Computed values

| formula | symmetry | theory | remark | result |
|---|---|---|---|---|
| cubic Ba3SnO(110) deposited on monoclinic Lu2Si2O7(110) | - | r2SCAN+rVV10 | this method failed a lab check: work of separation | work of separation 0.608 J/m² |
| cubic ZnSe(110) with a hexagonal ZrB2(10-11) overlayer | - | r2SCAN+rVV10 with HSE06 band edges | this method failed a lab check: a barrier's change between two metals on one substrate | electron barrier 0.443 eV; hole barrier 1.90 eV |
| cubic BaTe(100) deposited on cubic LiAlSi(110), fit 2 | - | r2SCAN+rVV10 | - | work of separation 0.494 J/m²; shortest distance across 2.76 Å; interface dipole -0.717 eV |
| Pd(001)–Sr-terminated SrHfO3(010) (orthorhombic perovskite type) interface | - | r2SCAN+rVV10 with HSE06 band edges | - | electron barrier 3.03 eV |
| TiN(001) on Ta-ended Ta2N(0001) (ε-Fe2N structure) | - | r2SCAN+rVV10 | - | work of separation 3.35 J/m²; spacing 2.03 Å |
| cubic Cs2SnCl6(111) deposited on cubic Cs2TeCl6(111) | - | r2SCAN+rVV10 | - | work of separation 0.317 J/m²; shortest distance across 3.66 Å; interface dipole -0.0535 eV |
| cubic Mo(110) deposited on HfO2(110) (Pca2_1), fit 3 | - | r2SCAN+rVV10 | this method failed a lab check: work of separation | work of separation 2.11 J/m² |
| Sn(100)–SnO(001) (litharge type) interface | - | r2SCAN+rVV10 | this method failed a lab check: a work of adhesion's change between two substrates | work of separation 0.370 J/m²; work of adhesion (at most twice the metal's surface energy) 0.365 J/m²; contact angle 113 degrees |
| Fm-3m ScSe(100) on Fm-3m Li2O(111) | - | r2SCAN+rVV10 with HSE06 band edges | this method failed a lab check: a barrier's change between two metals on one substrate | electron barrier 2.12 eV; hole barrier 4.55 eV |
| cubic Pt(111) deposited on orthorhombic BaSiO3(001), fit 2 | - | r2SCAN+rVV10 | this method failed a lab check: work of separation | work of separation 0.882 J/m² |
| hexagonal Zr(10-10) deposited on hexagonal GaN(10-10) | - | r2SCAN+rVV10 | this method failed a lab check: work of separation | work of separation 3.97 J/m² |
| vertical CdI2/PtO2 heterostructure of monolayers | - | r2SCAN+rVV10 with HSE06 band edges | this method failed a lab check: barrier for holes | hole barrier from the lower sheet into the upper -1.48 eV |
| Pm-3m Sc3InN(100) on I-42m NiSi3P4(100) | - | r2SCAN+rVV10 | this method failed a lab check: work of separation | work of separation 2.76 J/m² |
| Pm-3m ScF3(110) on Fm-3m K2Te(110) | - | r2SCAN+rVV10 | - | work of separation 0.750 J/m²; shortest distance across 2.60 Å; interface dipole 2.35 eV |
| cubic Pt(110) deposited on hexagonal Pt2Ge(10-10), fit 3 | - | r2SCAN+rVV10 | - | work of separation 3.84 J/m²; shortest distance across 2.39 Å; contact potential 0.380 eV |
| MgTi gate on amorphous SiO2 | - | DFT (r2SCAN) | a learned potential made the glass | effective work function 3.30 eV; work function of the parted electrode 3.32 eV; unrelaxed work of separation 1.57 J/m² |
| Au(111) on Nb2O5(111) (B-type pentoxide structure) | - | r2SCAN+rVV10 | this method failed a lab check: a work of adhesion's change between two substrates | work of separation 0.490 J/m²; work of adhesion (at most twice the metal's surface energy) 0.488 J/m²; contact angle 127 degrees |
| P21/c ZnAs2(100) on C2/m As2Te3(001) | - | r2SCAN+rVV10 with HSE06 band edges | - | valence offset (film less substrate) 0.0821 eV; conduction offset (film less substrate) 0.297 eV |
| junction between ZnSeTe (Te fraction 0.3125) and In0.625Al0.1875Ga0.1875P on a (110) Zn0.5Mg0.5Se substrate | - | HSE06 with spin–orbit coupling | - | hole barrier from the first layer into the second 0.0247 eV; calculated first layer's gap 1.86 eV; calculated second layer's gap 1.80 eV |
| Cd-doped Cu at 750 K | - | DFT (r2SCAN) | - | free energy of segregation to grain boundaries -0.484 eV; segregation energy at the deepest site -0.812 eV; volume added per dissolved atom 8.48 Å³ |
| orthorhombic PbO(100) deposited on hexagonal WSe2(0001) | - | r2SCAN+rVV10 | - | work of separation 0.313 J/m²; shortest distance across 3.71 Å; interface dipole -0.144 eV |
| monolayer HfS2 on Cu(111) | - | r2SCAN+rVV10 with HSE06 band edges | this method failed a lab check: a barrier's change between two contacts, against spectra | electron barrier 0.245 eV; hole barrier 1.81 eV |
| P63/m Si3N4(10-10) on I4/mmm Ba2ZrO4(001) | - | r2SCAN+rVV10 with HSE06 band edges | - | valence offset (film less substrate) 0.0656 eV; conduction offset (film less substrate) 1.25 eV |
| tetragonal SrTiN2(001) with an orthorhombic Pd3Te2(010) overlayer | - | r2SCAN+rVV10 with HSE06 band edges | this method failed a lab check: a barrier's change between two metals on one substrate | electron barrier 0.957 eV; hole barrier 0.960 eV |
| tetragonal ZrGeO4(112) deposited on cubic Rb2TeCl6(111), fit 2 | - | r2SCAN+rVV10 | - | work of separation 0.421 J/m²; shortest distance across 2.75 Å; interface dipole 1.19 eV |
| Pm-3m YPd3(111) on R-3m Ba3Nb2O8(0001) | - | r2SCAN+rVV10 | this method failed a lab check: work of separation | work of separation 1.21 J/m² |
| hexagonal TaS2(0001) deposited on tetragonal BaAl2Te4(100) | - | r2SCAN+rVV10 | this method failed a lab check: work of separation | work of separation 0.213 J/m² |
| monoclinic Cu2GeSe3(010)/tetragonal Si3Ge(112) [diamond structure (110)] junction | - | r2SCAN+rVV10 with HSE06 band edges | - | valence offset (film less substrate) 0.0667 eV; conduction offset (film less substrate) -0.275 eV |
| Ti6GaC4 | Cmcm | DFT (r2SCAN) | - | net moment 0.0 μB per atom |
| junction between InGaAs (In fraction 0.8125) and InAlP (In fraction 0.6875) on a (001) InP substrate | - | HSE06 with spin–orbit coupling | - | electron barrier from the first layer into the second 0.842 eV; hole barrier from the first layer into the second 0.571 eV; calculated first layer's gap 0.421 eV; calculated second layer's gap 1.83 eV |
| 1L MoSSe (S side down)/Rh(100) interface | - | r2SCAN+rVV10 | - | unrelaxed work of separation 1.99 J/m²; spacing 2.04 Å; work function of the contact 5.20 eV; change of vacuum level on adding the sheet -0.833 eV |
| junction between SiGe (Ge fraction 0.875) and GeSn (Sn fraction 0.0625) on a (001) Ge substrate | - | HSE06 with spin–orbit coupling | - | electron barrier from the first layer into the second -0.0593 eV; hole barrier from the first layer into the second -0.207 eV; calculated first layer's gap 0.811 eV; calculated second layer's gap 0.546 eV |